Calculations on VTlH in P4/nmm with DFT-r2SCAN yield a formation energy of -0.13 eV per atom. Calculations on CoPtGa2Te6 in C2/m with r²SCAN+rVV10 yield a formation energy of -0.34 eV per atom. Calculations on PdIr2S4 in P21/c with r²SCAN+rVV10 yield a formation energy of -0.49 eV per atom. Calculations on BaMg2Te3 in Pmn21 with DFT-r2SCAN yield a formation energy of -1.39 eV per atom. Calculations on indium(III) selenide in P-3m1 with r²SCAN+rVV10 yield a formation energy of -0.65 eV per atom. When In2Se3 (SOL-A) is measured, the formation enthalpy is -78 kcal/mol, or -0.676 eV/atom (298 K). Calculations on PbZnO3 in R-3 with DFT-r2SCAN yield a formation energy of -1.19 eV per atom. Calculations on TaGaC in Pma2 with DFT-r2SCAN yield a formation energy of -0.41 eV per atom. With DFT-r2SCAN, we obtain for Cu2MnAl Heusler alloy in Fm-3m a formation energy of -0.23 eV per atom. Calculations on HfFeGaH in P4/nmm with DFT-PBEsol yield a formation energy of -0.41 eV per atom. Calculations on MgCdZnO3 in Cm with DFT-r2SCAN yield a formation energy of -1.86 eV per atom. With DFT-r2SCAN, we obtain for chalcopyrite copper gallium diselenide in I-42d a formation energy of -0.57 eV per atom. When it is measured, the formation enthalpy is -0.8203 eV/atom. Calculations on SrCrO2 in P4/mmm with r²SCAN+U yield a formation energy of -2.53 eV per atom. With r²SCAN+rVV10, we obtain for ZrNb2O7 in Pmmm a formation energy of -3.00 eV per atom. With DFT-r2SCAN, we obtain for Bi2Cu4S5 in R-3m a formation energy of -0.20 eV per atom. With DFT-PBEsol, we obtain for PdSnGe in Pmn21 a formation energy of -0.31 eV per atom. Calculations on B4N4Se3 in P2 with DFT-r2SCAN yield a formation energy of -0.99 eV per atom. Calculations on HgThMoSe6 in P21 with r²SCAN+rVV10 yield a formation energy of -0.92 eV per atom. With r²SCAN+rVV10, we obtain for YSbSe4 in C2/m a formation energy of -1.04 eV per atom. Calculations on Sc3HfH8 in Cmmm with DFT-r2SCAN yield a formation energy of -0.72 eV per atom. With DFT-r2SCAN, we obtain for KBaNbMoO6 in I4122 a formation energy of -2.72 eV per atom. With DFT-r2SCAN, we obtain for Mn2Pd in Cmcm a formation energy of -0.24 eV per atom. With DFT-r2SCAN, we obtain for Y2IrO5 in P212121 a formation energy of -2.67 eV per atom. With DFT-r2SCAN, we obtain for Co3SnSi in Pnma a formation energy of -0.04 eV per atom. Calculations on Sn4PoSe3 in Pm-3m with r²SCAN+rVV10 yield a formation energy of -0.31 eV per atom. With r²SCAN+rVV10, we obtain for Mg2O(CN2) in P4/mmm a formation energy of -1.32 eV per atom. With DFT-r2SCAN, we obtain for Pt2Au2ZrO5 in P21/m a formation energy of -1.34 eV per atom. Calculations on FeZrF7 in C2/m with r²SCAN+U+rVV10 yield a formation energy of -3.40 eV per atom. With r²SCAN+rVV10, we obtain for germanium phosphide in Fm-3m a formation energy of 0.12 eV per atom. When GeP (C2/m) is measured, the formation enthalpy is -21 kJ/mol, or -0.11 eV/atom (298.15 K). With DFT-r2SCAN, we obtain for Ba4Sm4Zn2Ni2Mn2Fe2O21 in P-4m2 a formation energy of -2.55 eV per atom. With r²SCAN+rVV10, we obtain for LaGeP2 in C2/m a formation energy of -0.88 eV per atom. Calculations on LaCuSiTe4 in Ama2 with r²SCAN+rVV10 yield a formation energy of -0.71 eV per atom. Calculations on ScNb2C2 in R-3m with DFT-PBEsol yield a formation energy of -0.59 eV per atom.